LDA run on Sn2Ge5C (No. 160) finished: average DOS within approximately ±0.2 eV of the Fermi level = 0.084 states/eV per atom, Hill-averaged shear modulus GH = 49.85 GPa, VRH-averaged elastic modulus E = 122.6 GPa, elastic stiffness constant C11 = 143.9 GPa, elastic stiffness constant C12 = 43.47 GPa, elastic stiffness constant C13 = 33.28 GPa
AM05 run on Hf4ZrN5 (R-3m), +1% biaxial strain in the (010) plane finished: average DOS within approximately ±0.2 eV of the Fermi level = 0.304 states/eV per atom, ΔE vs. the undeformed cell = 4.040 meV/atom, half-trace of the in-plane stress tensor (compression negative) = 5.270 GPa
WC run on CoCu2 (No. 139), -1% (110) biaxial strain finished: average DOS within approximately ±0.2 eV of the Fermi level = 0.821 states/eV per atom, ⟨vF⟩ = 3.538 10⁵ m/s, spin polarization around the Fermi energy = -60.94 %, maximum spin magnetic moment on a single atom = 1.594 Bohr magnetons
PBEsol run on In2AlN2As (Imm2) finished: average DOS within approximately ±0.2 eV of the Fermi level = 0.038 states/eV per atom, Hill-averaged shear modulus GH = 47.20 GPa, VRH-averaged elastic modulus E = 123.8 GPa, Hill-averaged Poisson ratio = 0.311, HV (empirical estimate) = 7.127 GPa, isotropic aggregate VP = 5.445 km/s
PBE run on V2Te3 (No. 148), +2% (0001) biaxial strain finished: average DOS within approximately ±0.2 eV of the Fermi level = 0.988 states/eV per atom, spin polarization around the Fermi energy = 92.85 %, maximum spin magnetic moment on a single atom = 2.070 Bohr magnetons, ΔE vs. the undeformed cell = 4.762 meV/atom, half-trace of the in-plane stress tensor (compression negative) = 1.556 GPa
r2SCAN run on rock-salt YSe (Fm-3m), -2.4% biaxial strain in the (001) plane finished: average DOS within approximately ±0.2 eV of the Fermi level = 0.461 states/eV per atom, ⟨vF⟩ = 8.824 10⁵ m/s, ΔE vs. the undeformed cell = 21.03 meV/atom, half-trace of the in-plane stress tensor (compression negative) = -6.278 GPa
WC run on FeCoNi (P2/m), +1.6% uniaxial strain along [001] finished: average DOS within approximately ±0.2 eV of the Fermi level = 0.840 states/eV per atom, spin polarization around the Fermi energy = -61.10 %, maximum spin magnetic moment on a single atom = 2.661 Bohr magnetons
r2SCAN+rVV10 run on Co3NiSiPb (No. 156) finished: average DOS within approximately ±0.2 eV of the Fermi level = 0.684 states/eV per atom, spin polarization around the Fermi energy = -54.10 %, maximum spin magnetic moment on a single atom = 1.366 Bohr magnetons
revPBE run on tetragonal CsO2 finished: average DOS within approximately ±0.2 eV of the Fermi level = 2.436 states/eV per atom, ⟨vF⟩ = 0.689 10⁵ m/s
PBE run on Ru3HgC (Pm-3m), -3% uniaxial strain along [110] finished: average DOS within approximately ±0.2 eV of the Fermi level = 1.267 states/eV per atom, ΔE vs. the undeformed cell = 10.10 meV/atom, axial stress under uniaxial loading (tensile positive) = -8.267 GPa
rSCAN run on hcp Pt finished: average DOS within approximately ±0.2 eV of the Fermi level = 1.725 states/eV per atom, ⟨vF⟩ = 4.066 10⁵ m/s
revTPSS run on YNbSe4 (No. 115) (remark: doubtful) finished: average DOS within approximately ±0.2 eV of the Fermi level = 0.226 states/eV per atom
PW91 run on AlB2-type ZrB2 (P6/mmm) finished: average DOS within approximately ±0.2 eV of the Fermi level = 0.104 states/eV per atom
RPBE run on Ga2NP (No. 187) (remark: doubtful) finished: average DOS within approximately ±0.2 eV of the Fermi level = 0.070 states/eV per atom
PBEsol run on B2 AlRu, -2% uniaxial strain parallel to [111] finished: average DOS within approximately ±0.2 eV of the Fermi level = 0.760 states/eV per atom, ⟨vF⟩ = 5.750 10⁵ m/s, ΔE vs. the undeformed cell = 6.197 meV/atom, axial stress under uniaxial loading (tensile positive) = -7.609 GPa
r2SCAN+rVV10 run on B33 ZrPt finished: average DOS within approximately ±0.2 eV of the Fermi level = 0.382 states/eV per atom, ⟨vF⟩ = 4.849 10⁵ m/s
LDA run on hcp Sn (No. 194) finished: average DOS within approximately ±0.2 eV of the Fermi level = 0.524 states/eV per atom, ⟨vF⟩ = 12.00 10⁵ m/s
PBEsol run on La2CuAl (P4/mmm), -1.5% uniaxial strain along [001] finished: average DOS within approximately ±0.2 eV of the Fermi level = 0.882 states/eV per atom, ⟨vF⟩ = 3.155 10⁵ m/s
PBEsol run on Pd5ZnSe (No. 123), using the Pd5CdSe cell parameters finished: average DOS within approximately ±0.2 eV of the Fermi level = 0.277 states/eV per atom
r2SCAN run on B11 ZrAg, -1.5% (100) biaxial strain, out-of-plane dimension fixed finished: average DOS within approximately ±0.2 eV of the Fermi level = 0.526 states/eV per atom, ⟨vF⟩ = 5.143 10⁵ m/s, ΔE vs. the undeformed cell = 7.321 meV/atom, half-trace of the in-plane stress tensor (compression negative) = -4.069 GPa
r2SCAN run on bcc Zr, at a pressure of 0.5 GPa finished: average DOS within approximately ±0.2 eV of the Fermi level = 1.751 states/eV per atom, ⟨vF⟩ = 4.123 10⁵ m/s
PBEsol run on B2 CoSi, +3.6% (111) biaxial strain finished: average DOS within approximately ±0.2 eV of the Fermi level = 0.868 states/eV per atom, ⟨vF⟩ = 2.439 10⁵ m/s, spin polarization around the Fermi energy = -56.82 %, maximum spin magnetic moment on a single atom = 0.529 Bohr magnetons, ΔE vs. the undeformed cell = 26.09 meV/atom, half-trace of the in-plane stress tensor (compression negative) = 10.96 GPa
PBEsol run on SrCa6Cd (No. 123), +1.6% (001) biaxial strain, out-of-plane dimension fixed finished: average DOS within approximately ±0.2 eV of the Fermi level = 1.070 states/eV per atom, ΔE vs. the undeformed cell = 2.028 meV/atom, half-trace of the in-plane stress tensor (compression negative) = 0.615 GPa
RPBE run on TiMn5Sn2 (No. 38) (remark: doubtful) finished: average DOS within approximately ±0.2 eV of the Fermi level = 0.785 states/eV per atom, spin polarization around the Fermi energy = -15.45 %, maximum spin magnetic moment on a single atom = 2.495 Bohr magnetons